Computed values

crystal & space group & functional & incompressibility [GPa] & experimental value \\
\hline
CaO & No. 194 & r²SCAN & 116 & CaO (rock salt, Fm-3m): bulk modulus = 112.5 GPa (single crystal, 298 K, adiabatic, ultrasonic pulse) \\
Be2MnN2 & No. 164 & r²SCAN & 202 & - \\
SrHgTe2 & Pnnm & r²SCAN & 21 & - \\
Ba2Be2ZrO6 & C2/m & r²SCAN & 111 & - \\
HgS & No. 214 & r²SCAN+rVV10 & 32 & HgS (phase not stated): bulk modulus = 68.6 GPa \\
SrCa3Sn6Ge2P8 & No. 166 & r²SCAN & 50 & - \\
Ti5Te8 & No. 146 & PBEsol & 51 & - \\
TiO2 & No. 42 & r²SCAN & 198 & TiO2 (rutile, P42/mnm): bulk modulus = 216 GPa (isothermal) \\
ZrSiSe & No. 129 & r²SCAN+rVV10 & 107 & bulk modulus = 80 GPa (tetragonal P4/nmm, 298 K, Birch-Murnaghan fit, B0' = 16, high-pressure synchrotron XRD) \\
Li2O & No. 62 & r²SCAN & 80 & bulk modulus = 188 GPa (anti-cottunite) \\
Mn2FeOs2Ir & No. 51 & r²SCAN & 220 & - \\
Ni3ZnGa2 & No. 164 & r²SCAN & 174 & - \\
Ta2V3S8 & C2/m & r²SCAN & 71 & - \\
CdIn35Bi35O & No. 6 & r²SCAN+rVV10 & 34 & - \\
LaCoAl & No. 129 & r²SCAN & 52 & - \\
Hf5Te4 & No. 87 & r²SCAN & 83 & - \\
LiPt2Al & No. 123 & r²SCAN & 167 & - \\
Cs2AgBiSe3 & No. 198 & r²SCAN+rVV10 & 17 & - \\
Cs2RbCuWSeS4 & P21/m & PBEsol & 12 & - \\
ScGa3 & No. 194 & r²SCAN & 84 & - \\
GeNb2Mo2S8 & No. 64 & r²SCAN & 66 & - \\
La8Gd8Al16O47 & No. 6 & r²SCAN & 191 & - \\
Ag3Hg & No. 10 & r²SCAN & 92 & - \\
TlAgThS3 & No. 63 & r²SCAN & 35 & - \\
CaTaN2 & No. 62 & r²SCAN & 178 & - \\
MgTaCN & No. 123 & r²SCAN & 260 & - \\
BiW2O6 & No. 15 & r²SCAN & 145 & - \\
Ti12(PO4)N12 & No. 217 & r²SCAN & 218 & - \\
LiBaPt & P4/nmm & r²SCAN+rVV10 & 40 & - \\
Ni7Pt25 & No. 166 & r²SCAN & 247 & - \\
Cd2InGaGe2N6 & I-42d & r²SCAN & 165 & - \\
K2ZnZrSe4 & No. 8 & r²SCAN+rVV10 & 40 & - \\